First-principles data

ordered Ba₀.₅Sr₀.₅TiO₃ (P4/mmm), +1.5% biaxial strain parallel to (100), zero out-of-plane strain; DFT (PBEsol) (remark: doubtful); harmonic average of the effective mass of holes over crystal directions 1.172 m_e
MgSnSiO5 (Amm2); DFT (PBEsol); harmonic average of the effective mass of holes over crystal directions 2.673 m_e
ordered Si₀.₅Ge₀.₅ (P3m1), pressure: 2 GPa; GLLB-SC; harmonic average of the effective mass of holes over crystal directions 0.175 m_e
TaNbO₅ (P2₁/m), (001) biaxial strain, ε = -3%; DFT (PBE) (remark: doubtful); harmonic average of the effective mass of holes over crystal directions 2.062 m_e
ordered In₀.₇₅Ga₀.₂₅S (P3m1); PBE+D3(BJ); harmonic average of the effective mass of holes over crystal directions 0.301 m_e
Ca₂Mg₂OF₆ (Pmmn); DFT (PBEsol) (remark: doubtful); harmonic average of the effective mass of holes over crystal directions 8.236 m_e
ferroelectric LiNbO₃, pressure: 6 GPa; DFT (PBE) (remark: doubtful); harmonic average of the effective mass of holes over crystal directions 1.808 m_e
TaNO (C2/m), (001) biaxial strain, ε = +1.6%; DFT (PBEsol) (remark: doubtful); harmonic average of the effective mass of holes over crystal directions 1.197 m_e
tetragonal BaTiO3 (P4mm), -0.5% uniaxial strain along [100]; DFT (PBE) (remark: doubtful); harmonic average of the effective mass of holes over crystal directions 1.283 m_e
Cs₂VPbCl₆ (Fm3̄m); revPBE (remark: doubtful); harmonic average of the effective mass of holes over crystal directions 5.438 m_e
Bi₃AlO₆ (R3); WC (remark: doubtful); harmonic average of the effective mass of holes over crystal directions 1.696 m_e
Ba₂PbTi₃O₉ (P3̄m1); vdW-DF-C09 (remark: doubtful); harmonic average of the effective mass of holes over crystal directions 1.287 m_e